Calculated properties

Within PET-OMAD-S (machine-learned potential), CaMg2BiAs (P3m1) is found to have a shear modulus (Hill average) of 26.63 GPa, a Young's modulus (Hill average) of 65.92 GPa, an elastic constant C11 of 79.53 GPa, an elastic constant C12 of 30.80 GPa, an elastic constant C13 of 24.47 GPa and an elastic constant C33 of 62.60 GPa.

Ga2B2AsP3 (Pm) was studied in GGA-PBEsol, where its shear modulus (Hill average) equals 79.53 GPa, its Young's modulus (Hill average) equals 192.3 GPa, its Poisson's ratio (Hill average) equals 0.209, its Vickers hardness (empirical estimate) equals 12.01 GPa and its longitudinal speed of sound in a polycrystal equals 7.110 km/s.

Cr3Si-type Nb$_3$Rh was studied in PET-OMAD-S (machine-learned potential), where its shear modulus (Hill average) equals 73.00 GPa, its Young's modulus (Hill average) equals 193.3 GPa, its elastic constant C11 equals 320.3 GPa, its elastic constant C12 equals 114.1 GPa, its elastic constant C44 equals 57.76 GPa and its highest zone-centre vibration of the computed cell equals 261.6 cm⁻¹.

Within GGA-PBEsol, AgS$_6$Sb$_3$ (C2/m, no. 12) is found to have a shear modulus (Hill average) of 16.46 GPa, a Young's modulus (Hill average) of 44.02 GPa, a Poisson's ratio (Hill average) of 0.337, a longitudinal speed of sound in a polycrystal of 3.637 km/s, a transverse speed of sound in a polycrystal of 1.803 km/s and an elastic Debye temperature of 215.6 K.

Within MACE-MPA-0 (machine-learned potential), Co$_5$MnNi$_2$ (I4/mmm, no. 139) is found to have a shear modulus (Hill average) of 101.4 GPa, a Young's modulus (Hill average) of 257.6 GPa, an elastic constant C11 of 356.4 GPa, an elastic constant C12 of 76.55 GPa, an elastic constant C13 of 140.8 GPa and an elastic constant C33 of 252.7 GPa.

MgHgZn3Te5 (R3m) was studied in PET-MAD-S 1.6 (machine-learned potential), where its shear modulus (Hill average) equals 18.42 GPa, its Young's modulus (Hill average) equals 48.21 GPa, its elastic constant C11 equals 69.91 GPa, its elastic constant C12 equals 28.29 GPa, its elastic constant C13 equals 25.32 GPa and its elastic constant C33 equals 80.93 GPa.

Si$_2$TiV$_2$ (P4/mbm, no. 127) was studied in PET-MAD-S 1.6 (machine-learned potential), where its shear modulus (Hill average) equals 118.3 GPa, its Young's modulus (Hill average) equals 284.7 GPa, its elastic constant C11 equals 334.1 GPa, its elastic constant C12 equals 89.05 GPa, its elastic constant C13 equals 81.77 GPa and its elastic constant C33 equals 272.4 GPa.

Within PET-OMat-S (machine-learned potential), CGaLa$_3$ (Pm$\bar{3}$m, no. 221) is found to have a shear modulus (Hill average) of 33.23 GPa, a Young's modulus (Hill average) of 82.99 GPa, an elastic constant C11 of 106.0 GPa, an elastic constant C12 of 29.54 GPa, an elastic constant C44 of 30.27 GPa and a Poisson's ratio (Hill average) of 0.249.

AgMgZnGaS4 (I-4) was studied in SevenNet-0 (machine-learned potential), where its shear modulus (Hill average) equals 20.43 GPa, its Young's modulus (Hill average) equals 54.89 GPa, its highest zone-centre vibration of the computed cell equals 312.9 cm⁻¹, its energy of mixing from AgZn2GaS4 and AgMg2GaS4 in the I-42m structure equals -0.015 meV/atom, its Poisson's ratio (Hill average) equals 0.344 and its longitudinal speed of sound in a polycrystal equals 4.782 km/s.

Within MACE-MPA-0 (machine-learned potential), Y2AuZn (Pm) (remark: doubtful) is found to have a shear modulus (Hill average) of 16.99 GPa, a Young's modulus (Hill average) of 46.61 GPa, a Poisson's ratio (Hill average) of 0.372, a longitudinal speed of sound in a polycrystal of 3.314 km/s, a transverse speed of sound in a polycrystal of 1.496 km/s and an elastic Debye temperature of 173.9 K.

Within SevenNet-0 (machine-learned potential), AsBa$_2$S$_6$Sc (Fm$\bar{3}$m, no. 225) is found to have a shear modulus (Hill average) of 22.27 GPa, a Young's modulus (Hill average) of 59.42 GPa, an elastic constant C11 of 108.7 GPa, an elastic constant C12 of 35.22 GPa, an elastic constant C44 of 15.74 GPa and a highest zone-centre vibration of the computed cell of 384.4 cm⁻¹.

Ce$_2$N$_2$S (P$\bar{3}$m1, no. 164) was studied in GGA-PBEsol, where its shear modulus (Hill average) equals 63.53 GPa, its Young's modulus (Hill average) equals 162.9 GPa, its elastic constant C11 equals 210.9 GPa, its elastic constant C12 equals 102.5 GPa and its elastic constant C13 equals 78.56 GPa.